DFT results

a-InGaZnO4 cooled at a rate of 3 × 10¹² K/s, In atom (bonded to 6 O; 3.99 Å from the defect) at interstitial H (charge -1; as H on metal; nearest metals Zn at 1.5 Å, Ga at 2.5 Å, Ga at 2.7 Å, In at 2.9 Å and Ga at 3.0 Å); r²SCAN (remark: not checked against measurements; a learned potential made the glass; usually not the lowest form at this charge; includes a lasting rearrangement of the glass; without the cell's charged background, about 0.2 eV higher per unit of positive charge; with the core hole its sign may differ); initial-state In 1s binding energy relative to the average for indium in the defect-free film 0.27 eV; initial-state indium 1s core-electron binding energy minus that of the same atom without the defect 0.01 eV